Computed values

| Formula | Space group | System | Functional | Vacuum work function [eV] |
|---|---|---|---|---|
| intermetallic MgScGa | P6_3/mmc | (10-10) facet, 8.2-Å-thick slab | HSE06 | 3.88 |